First-principles data

Task: estimate the DFT (r2SCAN) result for S at the Σ5 (310)[001] symmetric tilt grain boundary in fcc Rh (one solute atom per 0.91 nm²) (remark: not checked against measurements).
Answer: free-surface segregation energy from a substitutional site in bulk Rh (negative if bound) (solute at its most stable site on either fracture surface) -4.03 eV

Task: estimate the DFT (r2SCAN) result for Al at the Rh/TiN coincidence phase boundary with (111) planes facing each other and Ti-terminated TiN (one impurity atom per 1.00 nm², near-coincidence match of 16:13 surface cells, in-plane rotation 13.9°, misfit accommodated by straining TiN -0.4% and -0.4%) (remark: not checked against measurements; an idealized interface, with no sites tried inside the TiN; the conductor would break within itself first).
Answer: free-surface segregation energy from a substitutional site in bulk Rh (negative if bound) (solute on the Rh fracture surface) -0.31 eV